Calculated properties

Formula	Space group	Case	Theory	Remark	Result
PdPtSb	F-43m	-	hybrid DFT (HSE06)	-	calculated energy band gap 0.0 eV
Sc3NiCu2	Cmmm	-	PET-OMat-S (machine-learned potential)	-	formation energy from the elements -0.4 eV atom⁻¹
Ga3Al4P3As4	R3m	-	PET-OMAD-S (machine-learned potential)	-	volume 22 A^3/atom
AgGaP2S6	C2	-	r2SCAN+D3(BJ)	-	volume 20 A^3/atom
Zr2CAs	R3m	-	PET-MAD-S 1.6 (machine-learned potential)	without LO-TO splitting	highest-frequency Γ mode without LO–TO splitting 498 cm⁻¹
CaLaCu2As2	P-3m1	-	DFT (r2SCAN)	without LO-TO splitting	highest-frequency Γ mode without LO–TO splitting 230 cm⁻¹
Pb2NiN2	I4/mmm	in the unit cell of Ca2NiN2	hybrid DFT (HSE06)	-	density of electronic states g(E) within roughly 0.4 eV on either side of the Fermi level 0.416 states/eV per atom
CdAlInGeSbAs3	P1	-	DFT (LDA)	-	transverse acoustic velocity v_T in polycrystalline form 2.399 km/s; Debye temperature from elastic constants 269.0 K
Sn6SeTe5	C2/m	in the unit cell of Pb6SeTe5	r2SCAN0	-	calculated energy band gap 0.9 eV
ordered Ba2Zn0.5Cd0.5	Cmmm	-	rev-vdW-DF2	-	density of electronic states g(E) within roughly 0.2 eV on either side of the Fermi level 1.022 states/eV per atom; Voigt–Reuss–Hill shear modulus 10.49 GPa; modulus of elasticity (Hill average) 25.60 GPa; ν (Hill average) 0.221; longitudinal sound speed in the polycrystalline material 2.553 km/s; transverse acoustic velocity v_T in polycrystalline form 1.528 km/s
YScCu4	C2/m	-	DFT (r2SCAN)	-	K_0 86 GPa
BaSrCdAs2	Cmc21	on the lattice of BaSrMgAs2	DFT-PBEsol	doubtful	mean electronic dielectric constant ε_∞ 11.04; directionally averaged long-wavelength refractive index 3.322
LaMg6Al2	P4/mmm	-	DFT-PBEsol	without LO-TO splitting	highest-frequency Γ mode without LO–TO splitting 374 cm⁻¹
niobium monoxide	Pm-3m	+1% (110) biaxial strain	r2SCAN+D3(BJ)	-	density of electronic states g(E) within roughly 0.2 eV on either side of the Fermi level 0.337 states/eV per atom; strain energy 3.793 meV per atom; half-trace of the in-plane stress tensor (compression negative) 4.908 GPa
NbPt2S2Se4	P3m1	-	r2SCAN+D3(BJ)	-	density of electronic states g(E) within roughly 0.2 eV on either side of the Fermi level 0.293 states/eV per atom
Tl3VSe4	I-43m	-	hybrid DFT (HSE06)	-	length of lattice vector a 7.871 Å; ρ_calc 6.673 g/cc; average nearest-neighbor distance ⟨d_NN⟩ 2.621 Å